formula; symmetry; case; method; remark; result
Hf₂WNi; #123; -; HSEsol; -; "near-Fermi-level density of states (DOS, window half-width ≈ 0.2 eV) 0.616 states/eV per atom; avg. Fermi velocity vF 5.305 10⁵ m/s"
Ga₄P₃As; #38; -; DFT (LDA); -; E_form -0.4 eV per atom
GaGe5; P-6m2; -; DFT (LDA); -; near-Fermi-level density of states (DOS, window half-width ≈ 0.2 eV) 0.451 states/eV per atom
Cd₄SeSPo₂; #82; -; DFT (LDA); -; Debye temperature from elastic constants 146.9 K
BaCaBeSb₂; #36; -; DFT-PBEsol; -; lowest zone-center optical phonon frequency (negative if imaginary) 53.90 cm⁻¹
Sc₂Rh₃In₂; #166; -; DFT-PBEsol; -; resistivity ρ at 300 K 13 μΩ·cm
LaAg₃Al₂; #65; -; LAK; -; near-Fermi-level density of states (DOS, window half-width ≈ 0.2 eV) 0.394 states/eV per atom
CoB; #63; -; MACE-MPA-0 (machine-learned potential); -; lowest zone-center optical phonon frequency (negative if imaginary) 195.7 cm⁻¹
Ni₃PdSi₈; #221; -; PET-OMAD-S (machine-learned potential); -; "aggregate shear-wave velocity VS 2.538 km s⁻¹; Debye temperature from elastic constants 356.3 K"
LaYO₄; #1; +4.5% biaxial strain in the (010) plane; DFT-PBEsol; -; volume 15 Å3/atom
YSeCl; #216; on the lattice of LaSeCl; hybrid DFT (HSE06); -; "avg. NN distance rNN 3.037 Å; avg. NN distance at the Y site (8 neighbors) 3.037 Å"
Ba₃La₄O₉; #148; -; DFT-PBEsol; -; E_form -3.1 eV per atom
CaMgSb; #139; -; DFT-PBEsol; -; bulk modulus B0 46 GPa
Ba₂AlTaO₆; #225; -; SevenNet-l3i5 (machine-learned potential); without LO-TO splitting; maximum zone-center phonon frequency (no LO-TO splitting) 744 cm⁻¹
Ca2AlO4; I4/mmm; -; r²SCAN+D3(BJ); -; near-Fermi-level density of states (DOS, window half-width ≈ 0.2 eV) 0.904 states/eV per atom
CaSb₂SnO₆; #146; -; DFT-PBEsol; doubtful; electron effective mass 0.88 m_e
KNa₂LaI₆; #146; -; WC; -; E_form -1.7 eV per atom
CaCdZnO₃; #11; -; DFT (LDA); doubtful; directionally averaged hole effective mass (harmonic mean) 0.889 m_e
Mg₅AsP₇; #8; -; DFT (r2SCAN); -; electron effective mass 0.27 m_e
CsBrF₂; #58; -; DFT (r2SCAN); -; "mean clamped-ion dielectric constant 2.274; mean long-wavelength refractive index 1.508"
Sr₆SnGeNF; #216; -; SG4; -; "arithmetic mean of the Voigt and Reuss shear moduli 33.22 GPa; Hill-averaged Young's modulus 78.26 GPa; elastic stiffness c11 85.01 GPa; elastic stiffness c12 18.23 GPa; elastic stiffness c44 33.11 GPa; νH 0.178"
AgCuAl₂Se₄; #121; -; DFT (LDA); -; electron effective mass 0.10 m_e
AuAlS₂; #122; -; r²SCAN+D3(BJ); doubtful: it includes the strain energy of another functional's geometry; E_form -0.8 eV per atom
Nb₂Se; #129; -; rVV10; -; lowest zone-center optical phonon frequency (negative if imaginary) 50.89 cm⁻¹